DFT results

With r2SCAN, we obtain for tetragonal InSbSe$_{2}$ in P4/mmm a lattice constant a of 4.202 Å, a lattice constant c of 5.884 Å, a density of 6.306 g/cm³ and a mean distance to the nearest neighbour of 2.942 Å.
With HSE06, we obtain for tetragonal MnNi$_{12}$Pt$_{3}$ in P4/mmm a net magnetic moment of 1.0 μB/atom.
With PET-OMAD-S (machine-learned potential), we obtain for InGaNAs in Pmm2 (remark: without LO-TO splitting) a highest zone-center phonon frequency of 515 cm-1.
Calculations on tetragonal FeMnNbSc in P4$_{2}$/mmc (+4.5% biaxial strain in the (001) plane, other dimensions held) with r2SCAN yield a density of states within about 0.2 eV of the Fermi level of 0.888 states/eV per atom, a spin polarisation near the Fermi level of -27.20 % and a largest spin moment on one atom of 3.498 μB.
Calculations on cubic HfIr$_{2}$Sc in Fm$\bar{3}$m with LDA yield a formation energy of -0.9 eV/atom.
Calculations on cubic BaF$_{6}$Si in Fm$\bar{3}$m with PET-MAD-S 1.6 (machine-learned potential) yield a formation energy of -3.8 eV/atom. When BaF6Si (R-3m) is measured, the formation enthalpy is -2894 kJ/mol, or -3.749 eV/atom (298 K).
Calculations on trigonal CaH$_{2}$S$_{2}$ in P$\bar{3}$m1 with rVV10 yield an elastic constant C33 of 26.53 GPa, an elastic constant C44 of 10.87 GPa and a Poisson's ratio (Hill average) of 0.291.
Calculations on tetragonal Hf$_{2}$MoPt in P4/mmm with HSE06 yield a calculated band gap of 0.0 eV.
With sX-LDA, we obtain for Ga2In2P3As in Cc a calculated band gap of 0.9 eV.
With PBEsol, we obtain for orthorhombic Cu$_{5}$Pd$_{4}$ in Immm (remark: without LO-TO splitting) a highest zone-center phonon frequency of 249 cm-1.
With PET-OMat-S (machine-learned potential), we obtain for tetragonal Ag$_{2}$Al$_{3}$Mo$_{2}$Ni in P4mm a formation energy of 0.1 eV/atom.
Calculations on rhombohedral Ge$_{2}$Mg in R$\bar{3}$m with PET-MAD-S 1.6 (machine-learned potential) yield a volume of 20 Å³/atom.
With r2SCAN, we obtain for hexagonal C$_{2}$Ta in P6/mmm a density of states within about 0.2 eV of the Fermi level of 0.428 states/eV per atom and a mean Fermi velocity of 8.127 10⁵ m/s.
With r2SCAN, we obtain for tetragonal S$_{2}$Sc$_{2}$Te in I4/mmm a density of 3.954 g/cm³, a mean distance to the nearest neighbour of 2.732 Å, a lattice constant a of 4.278 Å, a lattice constant c of 12.93 Å and a mean distance from the Sc site to its 4 nearest neighbours of 2.523 Å.
Calculations on tetragonal O$_{6}$Pb$_{2}$ScTa in P4/mmm (at 4 GPa) with PBEsol (remark: doubtful) yield a mean electron effective mass of 0.43 m_e.
With HSE06, we obtain for CaZnSSe in P63mc a density of 3.300 g/cm³, a mean distance to the nearest neighbour of 2.469 Å, a lattice constant a of 4.263 Å, a lattice constant c of 13.84 Å and a mean distance from the Ca site to its 4 nearest neighbours of 2.702 Å.